[an estimate of the branch point (r²SCAN)] Ga2GeO5 (Pnnm): E_CNL − E_V = 3.12 eV